{"compound": "monoclinic Mo3S5Te", "space_group": "Cm, No. 8", "system": "two-dimensional crystal, thickness of 2 layers", "method": "HSE06+D3", "theoretical band gap [eV]": 1.37}
{"compound": "hexagonal Ti3Co2Au3", "space_group": "P-62m, No. 189", "system": "(10-10) surface, slab thickness = 11.8 Å", "method": "HSE", "theoretical band gap [eV]": 0.00}
{"compound": "hexagonal Y3Pd2Sn3", "space_group": "P-62m, No. 189", "system": "(10-10) surface, slab thickness = 13.1 Å", "method": "r²SCAN+SOC", "theoretical band gap [eV]": 0.00}
{"compound": "monoclinic Hf3V2S10", "space_group": "C2/m, No. 12", "method": "PBEsol+DMFT", "theoretical band gap [eV]": 0.00}
{"compound": "orthorhombic ordered BaSe0.4S0.4Te0.2", "space_group": "Immm, No. 71", "method": "HSE", "theoretical band gap [eV]": 2.63}
{"compound": "trigonal GeSeTe", "space_group": "P3m1, No. 156", "system": "two-dimensional crystal, thickness of 2 layers", "method": "HSE06+D3(BJ)", "theoretical band gap [eV]": 0.00}
{"compound": "Hf3SnSe8", "space_group": "P2/m", "system": "sheet, 2 layers", "method": "HSE06+D3", "theoretical band gap [eV]": 0.59}
{"compound": "double perovskite LiLa2SbO6", "system": "(010) surface, slab thickness = 5.7 Å", "method": "HSE", "theoretical band gap [eV]": 3.91}
{"compound": "tetragonal HfTi2Al4", "space_group": "I4/mmm, No. 139", "method": "HSE", "theoretical band gap [eV]": 0.00}
{"compound": "rhombohedral ZnInAsTe", "space_group": "R3m, No. 160", "method": "HSE", "theoretical band gap [eV]": 0.91}
{"compound": "monoclinic ordered PbS0.2Te0.8", "space_group": "C2/m, No. 12", "system": "(010) surface, slab thickness = 6.7 Å", "method": "rev-vdW-DF2", "remark": "doubtful: the gap is so narrow that the bands may be crossed or inverted", "theoretical band gap [eV]": 0.02}
{"compound": "trigonal RbMgIrCl6", "space_group": "P312, No. 149", "system": "(11-20) surface, slab thickness = 9.4 Å", "method": "HSE", "theoretical band gap [eV]": 2.45}
{"compound": "orthorhombic Ta2NbAsP2", "space_group": "Amm2, No. 38", "system": "(010) surface, slab thickness = 5.0 Å", "method": "HSE", "theoretical band gap [eV]": 0.00}
{"compound": "Hf4GeC2P", "space_group": "P-6m2", "system": "(11-20) surface, 8.3 Å film", "method": "HSE", "theoretical band gap [eV]": 0.00}
{"compound": "RuIr4", "space_group": "I4/m", "system": "(110) surface, 4.3 Å film", "method": "GGA-PBEsol", "theoretical band gap [eV]": 0.00}
{"compound": "orthorhombic Hf2TiCu4Si4", "space_group": "Immm, No. 71", "method": "GGA-PBEsol", "theoretical band gap [eV]": 0.00}